crystal  space group  method  mean atomic volume [Å³/atom]
FeBi2Te5  C2/m  r2SCAN+rVV10  31
W2ZnO6  Pmn21  r2SCAN+U  12